Compound & System & Functional & Remark & Vertical (+1 → 0) level relative to the valence band maximum of 4H-SiC [eV] & Reorganization energy in the final charge state, q = +1 → 0 [eV] & Vertical (0 → +1) level relative to the valence band maximum of 4H-SiC [eV] & Reorganization energy in the final charge state, q = 0 → +1 [eV] & Configuration coordinate displacement ΔQ for the +1/0 transition [amu^½ Å] \\
\hline
Si on C's site near the interface of SiO2 on the polar faces of 4H-SiC & 5.8 Å into the 4H-SiC from interface 2, the C face, (000-1), of 4H-SiC against SiO2, at a site bonded to 4 Si & HSE & one site in one model; this method missed its lab check & 0.70 & 0.38 & 0.04 & 0.29 & 0.9 \\